First-principles data

Formula	Case	Functional	Remark	Result
clean (100) facet of the cubic polymorph of TaN (distorted structure)	Cl atom (bonded to Mo, and to Ta of the surface; Cl-Mo 2.52 Å, Cl-surface Ta 2.46 Å; one of 2 alike) of intact adsorbed MoCl5, coverage 0.65 per nm²	PBEsol ΔSCF on r2SCAN+rVV10 geometries	its lab check passed, but had no case like this; the thin slab distorts; the surface is metastable, as it has a lower form; may be in another magnetic state; the slab is probably too thin, so it may be 0.4 eV off	core-level Cl 2p3/2 binding energy (from the Fermi level, calibrated to one measured line) 199.08 eV
F-terminated Si(111) (one F per top-layer Si atom)	Cl atom (bonded to Si of the surface) of reacted ZrCl4 (split into Cl3FZr (with F from the slab, on F) and Cl (on Si)), coverage 0.87 per nm²	PBEsol ΔSCF on r2SCAN+rVV10 geometries	its lab check passed, but had no case like this; an idealized termination; other products may be lower	core-level Cl 2p3/2 binding energy (from the vacuum level of the adsorbate-free surface, calibrated to one measured line) 205.32 eV
p(2×2) asymmetric-dimer reconstruction of clean Ge(100)	Cl atom (bonded to Ge of the surface) of the adsorbed product of the step ZrCl4 → ZrCl3* + Cl*, coverage 0.78 per nm²	r2SCAN ΔSCF on r2SCAN+rVV10 geometries	its lab check passed, but had no case like this; the product may have lower forms	core-level Cl 2p3/2 binding energy (from the vacuum level of the adsorbate-free surface, calibrated to one measured line) 203.06 eV
amorphous HfO2 with 6.7 F per nm²	Cl atom (bonded to Mo; one of 2 alike) of intact adsorbed MoO2Cl2, coverage 0.84 per nm²	PBEsol ΔSCF on r2SCAN+rVV10 geometries	its lab check passed, but had no case like this; one small patch, and a learned potential made the glass; the surface is metastable, as it has a lower form; at best metastable, as a reacted form is lower; less sure, as electrons probably drifted into a level that the hole pulls down	core-level Cl 2p3/2 binding energy (from the vacuum level of the adsorbate-free surface, calibrated to one measured line) 205.89 eV
(2×2)-O_hcp/Ru(0001) at θ_O = 0.25	Cl atom (in Cl4W; bonded to W) of reacted WCl6 (split into Cl4W (on O and Ru) and 2 × Cl (on Ru)), coverage 0.99 per nm²	PBEsol ΔSCF on r2SCAN+rVV10 geometries	its lab check passed, but had no case like this; other products may be lower	core-level Cl 2p3/2 binding energy (from the Fermi level, calibrated to one measured line) 197.95 eV